Computed values

At the ωB97X-D3(BJ) level, gaseous SiH3⁻ (singlet, anion of: silyl radical) shows a zero-point energy of 0.534 eV. At the ωB97X-D3(BJ) level, gaseous RuCl(NH2)⁻ (quartet, anion of: amidochlororuthenium) shows a zero-point energy of 0.652 eV, a lowest harmonic wavenumber of 84 cm-1 and a highest harmonic wavenumber of 3630 cm-1. According to ωB97X-D3(BJ), gaseous HfOCl2⁻ (doublet, anion of: dichlorooxohafnium) has a zero-point energy of 0.115 eV. According to ωB97X-D3(BJ), gaseous GeCl3(OCH2CF3)⁺ (doublet, cation of: trichloro(2,2,2-trifluoroethoxy)germane) has a zero-point energy of 1.374 eV. According to ωB97X-D3(BJ), gaseous HfCl3(dmp)⁻ (doublet, anion of: trichloro(3-dimethylaminopropyl)hafnium) has a zero-point energy of 4.658 eV. At the ωB97X-D3(BJ) level, gaseous NHtBu (name: tert-butylaminyl radical) shows a zero-point energy of 3.669 eV. At the ωB97X-D3(BJ) level, gaseous FeH(CO)3⁻ (triplet, anion of: tricarbonylhydridoiron) (remark: a ground state's spin is unsure) shows a zero-point energy of 0.768 eV, a lowest harmonic wavenumber of 68 cm-1 and a highest harmonic wavenumber of 2065 cm-1. According to ωB97X-D3(BJ), gaseous Ir(NMe2)3 (name: tris(dimethylamido)iridium) has a zero-point energy of 6.741 eV.